Computed values

crystal & symmetry & case & method & remark & result \\
\hline
Ni1 Si1 & Pnma, #62 & F randomly substituted for Si, concentration 24% on the silicon sublattice, 12.0 per 100 sites overall, frozen ions, orientationally averaged & PBEsol + Kubo-Greenwood & the lattice partly rebuilt itself on relaxing; a cell changed shape, which a film might not allow; not fully relaxed & residual (zero-temperature) resistivity 201 μΩ·cm; residual resistivity per unit defect concentration 17 μΩ cm per % of sites \\
Si transport along the Σ7 symmetric tilt grain boundary of fcc Rh (boundary plane (321), tilt axis [$\bar{1}$11]) & - & - & r²SCAN & this method missed its lab check & E$_{segr}$ vs the solute in its ground-state site in bulk Rh (<0 = bound) -0.86 eV \\